* monoclinic Pd₃Ca₆BaO₁₂ in C2: r²SCAN atomic volume 13.2 Å^3/atom
* hexagonal MoZnN₂ in P6₃/mmc: r²SCAN ρ 8.05 g/cc, E_coh 4.59 eV atom⁻¹
* monoclinic Sb₂Se₃ in P2₁/m: r²SCAN+rVV10 magnetic moment per atom 0.00 Bohr magnetons per atom
* monoclinic Ta₂Sn₂O₇ in P2₁: r²SCAN magnetic moment per atom 0.00 Bohr magnetons per atom
* hexagonal ScYO₃ in P6₃cm: r²SCAN ρ 4.52 g/cc, decomposition energy ΔEd (compound minus competing phases) 24 meV per atom, E_coh 7.18 eV atom⁻¹; vs measured: ScYO3 (perovskite, Pnma): density 4.931 g/cm³ (from unit-cell volume)
* hexagonal Si₃As₂O₉ in P6̄2c: r²SCAN, static, by perturbation theory largest static nonlinear optical coefficient d for parallel polarisations 1.09 pm/V, static Kurtz–Perry effective NLO coefficient dKP 0.75 pm/V
* monoclinic ScYTe₂Se₂ in P2₁/c: HSE calculated smallest valence-to-conduction band separation at the same k-point 1.01 eV
* monoclinic ordered Hf₀.₅Zr₀.₅O₂ in P2/c: HSE calculated band gap 6.12 eV
* AcH2 in Fm-3m: phonons alone in r²SCAN, at 300 K r2SCAN electron mean free path at 300 K 9.6 nm
* triclinic Al₉O₁₄NF₂ in P1̄: r²SCAN+rVV10 shear modulus 51 GPa, E-modulus 126 GPa
* tetragonal AlBe₂AgTe₄ in I4̄: DD-RSH-CAM with spin-orbit coupling calculated Eg^dir − Eg (DD-RSH-CAM) 0.03 eV
* orthorhombic Ti₃Sr₂O₈ in Cmm2: r²SCAN K0 141 GPa